Simulation summary

1. SiBi4Te7 (P-3m1): GFN1-xTB (tight binding) bulk elastic modulus 65 GPa
2. orthorhombic BaCaCdPAs (Cmc2_1, no. 36): DFT-PBEsol (remark: doubtful) one-third of the trace of the high-frequency dielectric tensor 10.78, orientationally averaged refractive index in the long-wavelength limit 3.284